Computed values

Calculations on Y₂Zn₂In₃ (Cmcm) with DFT-r2SCAN yield a states at the Fermi level per eV per atom of its element (Y 4d) of 0.54, a states at the Fermi level per eV per atom of its element (Zn 3d) of 0.006, a states at the Fermi level per eV per atom of its element (In 5s) of 0.013 and a states at the Fermi level per eV per atom of its element (In 5p) of 0.18.
Calculations on TaV₄Mn₅ (P4/mmm) with DFT-r2SCAN yield a states at the Fermi level per eV per atom of its element (Ta 5d) of 0.48, a states at the Fermi level per eV per atom of its element (V 3d) of 0.55 and a states at the Fermi level per eV per atom of its element (Mn 3d) of 0.31.
Calculations on Rb₄Hg₂O (C2/m) with DFT-r2SCAN yield a states at the Fermi level per eV per atom of its element (Hg 5d) of 0.002 and a states at the Fermi level per eV per atom of its element (O 2p) of 0.063.
With DFT-r2SCAN, we obtain for Sr₂IrSn₂ (C2/m) a states at the Fermi level per eV per atom of its element (Sr 4d) of 0.43, a states at the Fermi level per eV per atom of its element (Ir 5d) of 0.61, a states at the Fermi level per eV per atom of its element (Sn 5s) of 0.031 and a states at the Fermi level per eV per atom of its element (Sn 5p) of 0.55.
With DFT-r2SCAN, we obtain for HfNbRu₂ (P4/mmm) a states at the Fermi level per eV per atom of its element (Hf 5d) of 0.31, a states at the Fermi level per eV per atom of its element (Nb 4d) of 1.20 and a states at the Fermi level per eV per atom of its element (Ru 4d) of 0.80.
With DFT-r2SCAN, we obtain for ZrFeZn (Imma) a states at the Fermi level per eV per atom of its element (Zr 4d) of 0.86, a states at the Fermi level per eV per atom of its element (Fe 3d) of 0.79 and a states at the Fermi level per eV per atom of its element (Zn 3d) of 0.021.
With DFT-r2SCAN, we obtain for La₂Au₄Ga₃Sn (P4̄m2) a states at the Fermi level per eV per atom of its element (Sn 5p) of 0.31.
With DFT-r2SCAN, we obtain for CaLa₈Co₂ (C2/m) a states at the Fermi level per eV per atom of its element (Ca 3d) of 0.50, a states at the Fermi level per eV per atom of its element (La 5d) of 0.86, a states at the Fermi level per eV per atom of its element (La 4f) of 0.085 and a states at the Fermi level per eV per atom of its element (Co 3d) of 0.44.
Calculations on PtZn₆Ga₁₂ (R3̄) with DFT-r2SCAN yield a states at the Fermi level per eV per atom of its element (Pt 5d) of 0.22, a states at the Fermi level per eV per atom of its element (Zn 3d) of 0.015, a states at the Fermi level per eV per atom of its element (Ga 4s) of 0.090 and a states at the Fermi level per eV per atom of its element (Ga 4p) of 0.33.
Calculations on Ca2Ni3PdGe4 (P-4m2) with DFT-r2SCAN yield a states at the Fermi level per eV per atom of its element (Ca 3d) of 0.36, a states at the Fermi level per eV per atom of its element (Ni 3d) of 0.58, a states at the Fermi level per eV per atom of its element (Pd 4d) of 0.38, a states at the Fermi level per eV per atom of its element (Ge 4s) of 0.038 and a states at the Fermi level per eV per atom of its element (Ge 4p) of 0.44.
Calculations on Y₅Se₅S₂ (C2/m) with r2SCAN+rVV10 yield a states at the Fermi level per eV per atom of its element (Y 4d) of 0.26, a states at the Fermi level per eV per atom of its element (Se 4p) of 0.027 and a states at the Fermi level per eV per atom of its element (S 3p) of 0.015.
Calculations on La₂NiGa₇ (I4₁md) with DFT-r2SCAN yield a states at the Fermi level per eV per atom of its element (La 5d) of 0.29, a states at the Fermi level per eV per atom of its element (La 4f) of 0.079, a states at the Fermi level per eV per atom of its element (Ni 3d) of 0.36, a states at the Fermi level per eV per atom of its element (Ga 4s) of 0.039 and a states at the Fermi level per eV per atom of its element (Ga 4p) of 0.14.
Calculations on Mg2Mn3AlS8 (C2/m) with DFT-r2SCAN yield a states at the Fermi level per eV per atom of its element (Mn 3d) of 0.32, a states at the Fermi level per eV per atom of its element (Al 3p) of 0.009 and a states at the Fermi level per eV per atom of its element (S 3p) of 0.21.
With DFT-r2SCAN, we obtain for MnCo₂Zn (Imm2) a states at the Fermi level per eV per atom of its element (Mn 3d) of 0.22, a states at the Fermi level per eV per atom of its element (Co 3d) of 0.48 and a states at the Fermi level per eV per atom of its element (Zn 3d) of 0.013.
Calculations on Mg₂NiIn₃ (Cmcm) with DFT-r2SCAN yield a states at the Fermi level per eV per atom of its element (Ni 3d) of 0.30, a states at the Fermi level per eV per atom of its element (In 5s) of 0.044 and a states at the Fermi level per eV per atom of its element (In 5p) of 0.25.
With DFT-r2SCAN, we obtain for Ni₅Al₃Ge₂ (Cmcm) a states at the Fermi level per eV per atom of its element (Ni 3d) of 0.41, a states at the Fermi level per eV per atom of its element (Al 3p) of 0.19, a states at the Fermi level per eV per atom of its element (Ge 4s) of 0.029 and a states at the Fermi level per eV per atom of its element (Ge 4p) of 0.22.
Calculations on CaPd₂Au₁₀ (Fmmm) with DFT-r2SCAN yield a states at the Fermi level per eV per atom of its element (Ca 3d) of 0.15, a states at the Fermi level per eV per atom of its element (Pd 4d) of 0.32 and a states at the Fermi level per eV per atom of its element (Au 5d) of 0.085.
Calculations on Sr₂NiRuO₆ (P4/mnc) with r2SCAN+U yield a states at the Fermi level per eV per atom of its element (Sr 4d) of 0.067, a states at the Fermi level per eV per atom of its element (Ni 3d) of 0.080, a states at the Fermi level per eV per atom of its element (Ru 4d) of 1.69 and a states at the Fermi level per eV per atom of its element (O 2p) of 0.43.
With DFT-r2SCAN, we obtain for ZrTa₆Sn₆ (P6/mmm) a states at the Fermi level per eV per atom of its element (Zr 4d) of 0.55, a states at the Fermi level per eV per atom of its element (Ta 5d) of 0.60, a states at the Fermi level per eV per atom of its element (Sn 5s) of 0.009 and a states at the Fermi level per eV per atom of its element (Sn 5p) of 0.083.
Calculations on CaLa₂ZnN (P4/mmm) with r2SCAN+rVV10 yield a states at the Fermi level per eV per atom of its element (Ca 3d) of 0.43, a states at the Fermi level per eV per atom of its element (La 5d) of 1.21, a states at the Fermi level per eV per atom of its element (La 4f) of 0.082, a states at the Fermi level per eV per atom of its element (Zn 3d) of 0.012 and a states at the Fermi level per eV per atom of its element (N 2p) of 0.044.
With DFT-r2SCAN, we obtain for Sc₂Fe₃Si (R3̄m) a states at the Fermi level per eV per atom of its element (Sc 3d) of 0.45, a states at the Fermi level per eV per atom of its element (Fe 3d) of 0.49 and a states at the Fermi level per eV per atom of its element (Si 3p) of 0.15.
With DFT-r2SCAN, we obtain for TiMo5Si2 (P-4m2) a states at the Fermi level per eV per atom of its element (Ti 3d) of 0.43, a states at the Fermi level per eV per atom of its element (Mo 4d) of 0.52 and a states at the Fermi level per eV per atom of its element (Si 3p) of 0.11.
With DFT-r2SCAN, we obtain for SrPd₄CuIn₂ (R3̄m) a states at the Fermi level per eV per atom of its element (Sr 4d) of 0.47, a states at the Fermi level per eV per atom of its element (Pd 4d) of 0.23, a states at the Fermi level per eV per atom of its element (Cu 3d) of 0.13, a states at the Fermi level per eV per atom of its element (In 5s) of 0.078 and a states at the Fermi level per eV per atom of its element (In 5p) of 0.62.
With DFT-r2SCAN, we obtain for RhPt₂Zn (P4/mmm) a states at the Fermi level per eV per atom of its element (Rh 4d) of 1.07, a states at the Fermi level per eV per atom of its element (Pt 5d) of 0.44 and a states at the Fermi level per eV per atom of its element (Zn 3d) of 0.012.